{"compound": "V_N + 2F defect close to the interface of SiO2 on the polar faces of GaN", "system": "1.3 Å deep in GaN, interface 1, Ga-face (0001) GaN/SiO2", "method": "HISS", "remark": "one site in one model; shallow levels aren't counted", "stable charge with the Fermi level at the VBM of GaN [e]": 1, "stable charge with the Fermi level at the CBM of GaN [e]": -1}